Crystal, Space group, Case, Method, Atomic volume [Å³ per atom]
AlB₄As₅, "R3m, rhombohedral", -, PET-MAD-S 1.6 (machine-learned potential), 15.3
Fe2PtNi9, P4/mmm, +2% biaxial strain in the (001) plane, EAM (force field), 11.2